Calculated properties

Calculations on one Kr atom in Al₂O₃ glass (at the limiting aperture of a single model cell, centered 1.73 Å from the closest atom of the undeformed glass, with a nearest contact of 2.57 Å from diffusant Kr to network O) with r2SCAN+rVV10 (remark: a learned potential made the glass; bonds of the glass change; the gas only turns or shifts at the saddle; one of the path's saddles is unconfirmed, so the barrier may be too low; a lower path may be missing) yield a length of the hop over the barrier of 0.6 Å, a largest net move of an atom of the glass in the hop over the barrier of 2.2 Å, a barrier of that single hop from its shallower side (at coarser settings) of 1.98 eV and a barrier of that single hop from its deeper side (at coarser settings) of 2.38 eV.
With HSE06//r2SCAN+rVV10, we obtain for HCl-adsorbed a-HfO₂ (2.5 HCl/nm², initially bare surface) (cell area 1.20 nm²) (remark: a rebuilt layer, which a real surface needn't reach; one patch of a glass that a learned potential made) a shift of the vacuum level from the unmodified surface (against the potential deep in the slab) of -0.05 eV.
With r2SCAN ΔSCF on HSE06 geometries, we obtain for an In atom (bonded to 5 O at 2.08 to 2.25 Å; 2.5 Å from the defect's centre; 0.7 Å into the bixbyite In2O3 from the interface) at an O vacancy with added 2 F (charge 0; 0.8 Å into the amorphous Al2O3 from the interface) in a stack of a-Al₂O₃/bixbyite In₂O₃(001) (remark: atoms' shifts narrowly missed their lab check; one small model of the interface; includes a wider rearrangement of the stack) a core-level In 3d binding-energy shift (relative to the mean line inside the bixbyite In2O3 without the defect) of 0.49 eV.
Calculations on Nb on S's site in free-standing monolayer 2H-WS2 with r2SCAN+rVV10 (remark: a lower bound, as the guest's own compounds aren't counted; not checked against measurements) yield a formation energy when neutral (W-rich, with Nb from bcc Nb) of 3.32 eV and a formation energy when neutral (S-rich, with Nb from bcc Nb) of 4.60 eV.